Al₄Pt₃La₂Ge in P-4m2 | r2SCAN | CIELAB lightness L*: 77 | CIE 1976 a* coordinate: 4 | CIELAB b*: 1 | CIELAB chroma: 4